Calculated properties

Y2NiSnSe6 in C2/m; r²SCAN+rVV10; calculated Eg (direct) 0.38 eV
Ca2Mn2N3H in No. 63; DFT-HSE06; calculated E_gap 1.63 eV
SrY2NiO5 in No. 63; r²SCAN+U; crystal density 5.49 g/cm3; decomposition energy (negative if stable) 90 meV atom⁻¹
Bi2Cu2Se5 in No. 194; r²SCAN+rVV10; calculated E_gap 0.00 eV
ThGaSi in P6/mmm; the RPA on the bulk modulus (on r²SCAN's orbitals); bulk modulus K calculated within the RPA 106 GPa
Nb11MoSb4 in No. 115; DFT-r2SCAN; magnetization M 0.00 Bohr magnetons per atom
Ta2OsSi(0 0 1) in No. 86; DFT-PBEsol; surface formation energy 2.79 J/m²
Cu2Ge2MoTe5 in No. 2; r²SCAN+rVV10; formation enthalpy -0.09 eV atom⁻¹